Simulation summary

Ca on Zr's site next to Ti on Zr's site in monoclinic ZrO2 (P21/c) (charge -1, spin 1/2, about C1 symmetry, nucleus: Zr with 7 O at 1.99 to 2.35 Å, 2.19 Å from the atom with the most spin) was studied in HSE06 (remark: this charge is never the stable one; the isotropic part is numerically unsure by about 3 MHz; the isotropic part lacks core polarization), where its a_iso(⁹¹Zr) equals 13.1 MHz.